Crystal; System; Method; Remark; Minimum intra-cluster In-In bond length [Å]; d_min to surface Si [Å]; Total Bader charge of the cluster [e]; net spin magnetisation of the cluster by Hirshfeld partitioning [Bohr magnetons]; Binding energy of the cluster to the surface, relative to the free cluster in the same frozen geometry (positive if bound) [eV]
2-atom In cluster on bare C54 TiSi2, (001) face; most favorable lying-down configuration; r2SCAN+rVV10; "the thin slab distorts; the surface is metastable, as it has a lower form"; 2.97; 2.68; 0.03; 0.0; 4.21